Simulation summary

When CaRbPO₄ (P2₁/m) is calculated with DFT (r2SCAN), the mean atomic volume is 15.9 Å³ per atom.

We ran DFT (r2SCAN) on SrAg2Se2 (R-3m) and found that its shortest Ag–Se distance is 2.71 Å and its shortest Sr–Se distance is 3.09 Å.

When TiGaAcO₅ (C2/c) is calculated with r2SCAN shifted to the HSE06 gap, the principal refractive index at 589 nm (axis close to the bc-plane normal) is 2.08, the b-axis refractive index at 589 nm is 2.08 and the refractive index n for 589 nm light polarised at 9° to the c axis is 2.17.

We ran DFT (r2SCAN) on ordered LaPd₂Sn₀.₅Ge₁.₅ (P-4m2) and found that its (ρλ)_max (worst transport axis) is 23.1 ×10⁻¹⁶ Ω m².